DFT results

Ag$_2$HgGeS$_4$ (I$\bar{4}$2m)
functional: PBEsol
remark: doubtful: two programs disagree under PBEsol
average lattice thermal conductivity at 300 K: 0.710 W m-1 K-1
300 K lattice thermal conductivity (LTC) transverse to the c axis: 0.760 W m-1 K-1
κ$_L$,c(300 K): 0.610 W m-1 K-1
average lattice thermal conductivity of the isotopically pure crystal at 300 K: 0.713 W m-1 K-1

Zn$_2$GaAl$_3$O$_8$ (R$\bar{3}$m), +2.4% biaxial strain in the (0001) plane
functional: PET-MAD-S 1.6 (machine-learned potential)
average lattice thermal conductivity at 300 K: 17.23 W m-1 K-1
300 K lattice thermal conductivity (LTC) transverse to the c axis: 16.10 W m-1 K-1
κ$_L$,c(300 K): 19.50 W m-1 K-1
average lattice thermal conductivity of the isotopically pure crystal at 300 K: 17.65 W m-1 K-1

selenium trioxide (Pnna)
functional: r2SCAN
remark: doubtful: two programs disagree under PBEsol
average lattice thermal conductivity at 300 K: 18.31 W m-1 K-1
average lattice thermal conductivity of the isotopically pure crystal at 300 K: 18.68 W m-1 K-1

aluminum antimonate (Cmcm)
functional: PET-OMAD-S (machine-learned potential)
average lattice thermal conductivity at 300 K: 7.543 W m-1 K-1
average lattice thermal conductivity of the isotopically pure crystal at 300 K: 7.564 W m-1 K-1

ZnHg$_3$Te$_4$ (R3m)
functional: PBEsol
remark: doubtful
average lattice thermal conductivity at 300 K: 1.437 W m-1 K-1
κ$_L$,c(300 K): 1.024 W m-1 K-1
average lattice thermal conductivity of the isotopically pure crystal at 300 K: 1.444 W m-1 K-1

LiScS$_2$ (P$\bar{3}$m1)
functional: PET-OMat-S+D3(BJ) (machine-learned potential)
average lattice thermal conductivity at 300 K: 6.369 W m-1 K-1
300 K lattice thermal conductivity (LTC) transverse to the c axis: 8.015 W m-1 K-1
κ$_L$,c(300 K): 3.076 W m-1 K-1
average lattice thermal conductivity of the isotopically pure crystal at 300 K: 6.441 W m-1 K-1

B4 magnesium selenide
functional: PBEsol
average lattice thermal conductivity at 300 K: 16.08 W m-1 K-1
300 K lattice thermal conductivity (LTC) transverse to the c axis: 14.98 W m-1 K-1
κ$_L$,c(300 K): 18.27 W m-1 K-1
average lattice thermal conductivity of the isotopically pure crystal at 300 K: 17.14 W m-1 K-1

HZO (I$\bar{4}$m2), +0.75% biaxial strain in the (001) plane
functional: PET-MAD-S 1.6 (machine-learned potential)
average lattice thermal conductivity at 300 K: 11.94 W m-1 K-1
300 K lattice thermal conductivity (LTC) transverse to the c axis: 14.91 W m-1 K-1
κ$_L$,c(300 K): 5.990 W m-1 K-1
average lattice thermal conductivity of the isotopically pure crystal at 300 K: 12.01 W m-1 K-1

AgAsSe (Pnma)
functional: PBEsol
remark: doubtful
average lattice thermal conductivity at 300 K: 1.025 W m-1 K-1
average lattice thermal conductivity of the isotopically pure crystal at 300 K: 1.028 W m-1 K-1

Al4P3As (R3m), at 6 GPa
functional: PET-OMAD-S+D3(BJ) (machine-learned potential)
average lattice thermal conductivity at 300 K: 28.69 W m-1 K-1
300 K lattice thermal conductivity (LTC) transverse to the c axis: 34.17 W m-1 K-1
average lattice thermal conductivity of the isotopically pure crystal at 300 K: 28.69 W m-1 K-1

LiBeAs (P4/nmm), -3% biaxial strain in the (100) plane
functional: PET-OMat-S (machine-learned potential)
average lattice thermal conductivity at 300 K: 12.23 W m-1 K-1
300 K lattice thermal conductivity (LTC) transverse to the c axis: 14.29 W m-1 K-1
κ$_L$,c(300 K): 8.106 W m-1 K-1
average lattice thermal conductivity of the isotopically pure crystal at 300 K: 12.26 W m-1 K-1

BaZnOS (Cmcm)
functional: r2SCAN
average lattice thermal conductivity at 300 K: 3.236 W m-1 K-1
average lattice thermal conductivity of the isotopically pure crystal at 300 K: 3.257 W m-1 K-1